Simulation summary

DFT-LDA gives a 2D form of ZnPS3 an electron affinity (EA) of 3.55 eV.
vdW-DF-cx gives the (100) surface of Al6PAs5 (C2) (17.9 Å film) an electron affinity (EA) of 4.34 eV.